r²SCAN+rVV10//rev-vdW-DF2 predicts that the reaction CCHCHCHO* + O* → CCHCHCO* + OH* on the Ru(10-11) surface (remark: not checked against measurements) has a reaction energy with each species adsorbed separately of 0.07 eV.
r²SCAN+rVV10 gives a 3-atom W cluster on α-cristobalite SiO2(101) with 4.9 Si-CH3 per nm² (lowest heaped or upright form) a minimum W–W distance within the cluster of 2.23 Å, a minimum distance to surface H atoms of 2.00 Å, a net Bader charge of the cluster of 0.16 e, a μ_spin(cluster), Hirshfeld of 0.0 μ_B and an energy to detach the cluster from the support with its shape held frozen (positive if bound) of 1.03 eV.
HSE06 on r²SCAN geometries gives an O atom (bonded to 2 Ga and 1 Zn; 2.80 Å from the defect) at an O vacancy holding two H (charge +2; as one H on metal and a hydroxyl; the missing O was bonded to 2 In and 1 Zn; nearest metals In at 2.0 Å, Zn at 2.5 Å, Zn at 2.8 Å, Zn at 3.7 Å and Ga at 4.0 Å) in low-density amorphous structure of InGaZnO4 at 4.75 grams per cubic centimetre (remark: such values missed their lab check; a learned potential made the glass; includes a lasting rearrangement of the glass) a NQCC C_Q for ¹⁷O of 4.19 MHz.
rev-vdW-DF2//r²SCAN+rVV10 gives the reaction C2H4(g) → C2H4* (addition to dangling bonds; one C atom bonds to each site) at two neighbouring top atoms (bare C and bare C) on otherwise H-passivated 4H-SiC(000-1) (cell cross-section 0.98 nm² parallel to the surface) (remark: r2SCAN+rVV10 missed its lab check on barriers; a spin crossing wasn't calculated; a structure isn't fully relaxed; its electronic state is in doubt) a transition-state energy relative to the adsorbed state of -0.09 eV and an overall reaction barrier, maximum energy rise from any state to a subsequent state of 0.00 eV.
a collision-limit estimate on r²SCAN-D4//PBE0-D3(BJ) predicts that the gas-phase reaction [Cd(NEtMe)2]2 → 2 Cd(NEtMe)2 (remark: not checked against measurements) has a log10 of an upper bound on the high-pressure rate constant in s⁻¹ at 200 °C of 4.8, a log10 of an upper bound on the high-pressure rate constant in s⁻¹ at 300 °C of 7.5 and a log10 of an upper bound on the high-pressure rate constant in s⁻¹ at 400 °C of 9.4.
CCSD(T)//ωB97X-D3(BJ) predicts that the reaction IrHF(g) + e⁻ → IrF⁺(g) + H(g) + 2e⁻ (remark: not checked against measurements; a ground state's spin is unsure) has a thermochemical reaction threshold ΔE(0 K) of 12.31 eV.
LAK + Landauer transport predicts that Cu substituting for Si at the Σ11 (113)[1-10] symmetric tilt grain boundary in fluorite CoSi2 (1.07 solute atoms per nm²) (remark: the same calculation in r2SCAN missed its lab check on pure metals' clean boundaries; may not be converged) has a change in specific resistance relative to the clean grain boundary of -0.26 fΩ m², a Sharvin-corrected specific resistance of 1.81 fΩ m², a ⟨R⟩, average electron reflection probability of 58.9 % and a Landauer conductance per unit area of 0.3262 ×10¹⁵ S/m².
r2SCAN meta-GGA predicts that InGaZnO4 (R3m) with Sr on 25% of the Zn sites (3.1×10²¹ cm⁻³) (crystal with Ga and Zn in separate layers, periodic array of neutral dopants, at the undoped r2SCAN lattice) (remark: not checked against measurements) has a mean linear strain ε_lin if the fixed-cell constraint were released of 1.500 %, a c-axis lattice strain upon cell relaxation of 2.688 %, a relative linear expansion perpendicular to c expected on cell optimization of 0.906 %, a fractional lattice constant change divided by dopant number density of 4.89 Å³ and a computed bandgap shift caused solely by the dopants' lattice strain of -0.204 eV.